| compound | symmetry | system | functional | result |
|---|---|---|---|---|
| tetragonal Ag8Cu7Al16RhS32 | P-42m | - | r²SCANh | density 3.75 g/cm³ |
| orthorhombic CaCr2O4 | Cmcm | ion: Li, by: interstitial, directions: 1 | HSE06 (on a learned potential's structures, which DFT didn't relax again where its forces were small, with any size correction from that potential's own relaxations, and in HSE06's lattice) | migration barrier for interstitial Li along the easiest path, by HSE06 2.12 eV |
| rhombohedral Ga8Si48Te7 | R3m | - | r²SCAN+D4 | exfoliation energy 13.6 meV/Å²; exfoliation energy without the dispersion term 2.6 meV/Å² |
| rhombohedral Hf4Sn2N3 | R-3m | - | r2SCAN | volume 15.5 Å³ per atom |
| tetragonal ThNiGe | P4/nmm | - | r2SCAN | shear modulus 42 GPa; Young's modulus 111 GPa |
| trigonal Mg3W4Se8Br6 | P312 | - | r²SCAN+rVV10 | magnetic moment 0.00 μB per atom |
| triclinic GdIn13Se21 | P1 | (001) surface plane | r²SCAN+rVV10 | surface energy 0.13 J/m² |
| tetragonal Lu2O2Se | I4/mmm | - | r²SCAN+rVV10 | density 9.37 g/cm³; energy above competing phases 66 meV/atom; cohesive energy 6.86 eV/atom |